crystal & system & theory & remark & result \\
\hline
a free-standing (101) film of 3 cation layers cut from tetragonal (P42/nmc) Hf0.5Zr0.5O2 & indexed on a 3.6 × 3.6 × 5.2 Å cell, Hf and Zr in alternate planes, with 4 × (O replaced by 2 F) on each face per 45 Å² cell & r2SCAN+rVV10 & not checked against measurements; it may have no barrier to the lower form; only metastable & expansion (+) or contraction (−) of the 1–2 cation layer spacing relative to bulk (numbering starts at the face with the higher vacuum level) 0.9 %; expansion (+) or contraction (−) of the 2–3 cation layer spacing relative to bulk (numbering starts at the face with the higher vacuum level) 0.8 % \\
a free-standing (110) film of 6 cation layers cut from tetragonal (P42/nmc) ZrO2 & indexed on a 3.6 × 3.6 × 5.2 Å cell, with 1 HCl taken up on each face per 26 Å² cell & r2SCAN+rVV10 & not checked against measurements; it may have no barrier to the lower form; sensitive to the arrangement of H; only metastable & expansion (+) or contraction (−) of the 1–2 cation layer spacing relative to bulk (numbering starts at the face with the higher vacuum level) -2.2 %; expansion (+) or contraction (−) of the 2–3 cation layer spacing relative to bulk (numbering starts at the face with the higher vacuum level) 1.2 %; expansion (+) or contraction (−) of the 3–4 cation layer spacing relative to bulk (numbering starts at the face with the higher vacuum level) -0.3 %; expansion (+) or contraction (−) of the 4–5 cation layer spacing relative to bulk (numbering starts at the face with the higher vacuum level) 3.4 %; expansion (+) or contraction (−) of the 5–6 cation layer spacing relative to bulk (numbering starts at the face with the higher vacuum level) -4.2 % \\
a free-standing (112) film of 7 cation layers cut from tetragonal (P42/nmc) HfO2 & indexed on a 3.6 × 3.6 × 5.2 Å cell, bare & r2SCAN+rVV10 & this method missed its lab check & bulk-referenced out-of-plane strain between cation planes 1 and 2 (labeled from the surface, two-face average) -18.8 %; bulk-referenced out-of-plane strain between cation planes 2 and 3 (labeled from the surface, two-face average) 15.6 %; bulk-referenced out-of-plane strain between cation planes 3 and 4 (labeled from the surface, two-face average) -2.5 % \\